Calculations on the O-transfer step from adsorbed CF3C(O)CC(O)CF2O to the Cu(111) surface, CF3C(O)CC(O)CF2O* → CF2C(O)CC(CF3)O* + O* with RPBE//rev-vdW-DF2 (remark: not checked against measurements) yield a surface reaction energy ΔE, each adsorbate in its own cell of 1.24 eV.
With RPBE//rev-vdW-DF2, we obtain for the reaction Al(CH3)2* + MoOCl4* → Al(CH3)2Cl* + MoOCl3* on Mo(110) (remark: this method puts whole depositions too far uphill) a surface reaction energy ΔE, each adsorbate in its own cell of -0.37 eV.
With optB88-vdW//rev-vdW-DF2, we obtain for the reaction acac* → CH3C(O)CHC(CH2)O* + H* on Si-terminated NiSi2(111) (acac: acetylacetonate) (remark: not checked against measurements) a surface reaction energy ΔE, each adsorbate in its own cell of -0.05 eV.
Calculations on the reaction Cl* + H* → HCl(g) (recombinative desorption; both atoms leave one Si atom) with both atoms from the first of two neighbouring top atoms that aren't dimerised (SiH-Cl and SiH-H) on Si(001)-2×1, otherwise covered with H, at +1.5% in-plane strain (lateral cell area of 2.44 nm²) with ωB97M-V//r²SCAN+rVV10 (remark: not checked against measurements) yield a reaction energy with products at infinite separation of 2.63 eV, a reaction energy with products still adsorbed of 2.41 eV and a desorption energy of the volatile product of 0.22 eV.
With optB88-vdW//rev-vdW-DF2, we obtain for Cl atom transfer from adsorbed SiCl2CH3 to the Si-terminated C54-TiSi2(111) surface, leaving SiClCH3* (remark: not checked against measurements) a surface reaction energy ΔE, each adsorbate in its own cell of 0.10 eV.
With ωB97M-V//r²SCAN+rVV10, we obtain for the reaction O-SiH2(NEt2)* → O-SiH2(NHEt)* + CH2=CH2 (alkene elimination; following O-H* + SiH2(NEt2)2 → O-SiH2(NEt2)* + HNEt2; the grafted Si is bonded to one O of the surface) on α-cristobalite SiO2(101) with 4.9 single silanols per nm² (1.63 nm² cell) (remark: not checked against measurements) a reaction energy with products at infinite separation of 0.83 eV, a reaction energy with products still adsorbed of 0.80 eV and a desorption energy of the volatile product of 0.03 eV.
Calculations on the elementary step cyclo[C(CH2)CHCHCHCH]* → cyclo[C(CH)CHCHCHCH]* + H* on the Ir(211) surface with RPBE//rev-vdW-DF2 (remark: not checked against measurements) yield a surface reaction energy ΔE, each adsorbate in its own cell of 0.29 eV.
Calculations on the reaction MoO2Cl2 → MoO2Cl* + Cl* (dissociative adsorption) on unpassivated Ti(0001) surface (lateral cell area of 1.19 nm²) with rev-vdW-DF2//r²SCAN+rVV10 (remark: not checked against measurements; its electronic state is in doubt; other bonds change too; r2SCAN+rVV10's magnetism here may be an artefact) yield a ΔE_rxn from the separated reactants to the product of -9.48 eV.
With HSE06-D3(BJ)//r²SCAN+rVV10, we obtain for the reaction O-H* + Hf(NO3)4 → O-Hf(NO3)3* + HNO3 on hydroxylated monoclinic ZrO2(-111), with 4.5 bridging OH per nm² (1.33 nm² cell) (remark: not checked against measurements) a ΔE_rxn (separated reactants → adsorbed products) of -2.11 eV, an E(separated products) − E(separated reactants) of -1.23 eV, a reaction energy between isolated reactants and isolated products, surface annealed of -1.73 eV and a ΔE_des (gaseous product) of 0.89 eV.
With rev-vdW-DF2//r²SCAN+rVV10, we obtain for the reaction PH3(g) → PH2* + H* (dissociative adsorption; PH2 goes to the Si atom and H to the P atom) at the two atoms of one dimer (bare Si and bare P) on clean silicon (001) surface with a 2×1 reconstruction (lateral cell area of 2.36 nm²) (remark: not checked against measurements) a ΔE_rxn from the separated reactants to the product of -1.41 eV.
Calculations on the reaction SiCl4* → SiCl3* + Cl* on Si-terminated MnP-type RhSi(011) (axes b < a < c) with RPBE//rev-vdW-DF2 (remark: not checked against measurements) yield a surface reaction energy ΔE, each adsorbate in its own cell of -0.91 eV.
With r²SCAN+rVV10//rev-vdW-DF2, we obtain for the reaction CH2NH* → CHNH* + H* on W(110) (remark: not checked against measurements) a surface reaction energy ΔE, each adsorbate in its own cell of -0.85 eV.